Within r2SCAN meta-GGA, a Ga atom (bonded to 4 O; 2.83 Å from the defect) at an O vacancy (charge +2; the missing O was bonded to 1 In, 2 Ga and 1 Zn; nearest metals In at 2.2 Å, Zn at 2.4 Å, Ga at 2.5 Å, Ga at 2.8 Å and In at 3.1 Å) in a-InGaZnO4 model prepared by cooling at 3 K/ps (remark: not checked against measurements; a learned potential made the glass; without the cell's charged background, about 0.2 eV higher per unit of positive charge; with the core hole its sign may differ) is found to have a Ga 1s XPS binding energy shift (initial-state approximation) referenced to the mean of all Ga sites in the defect-free film of 0.15 eV and an initial-state Ga 1s core-level binding energy shift relative to the same atom in the defect-free structure of 0.18 eV.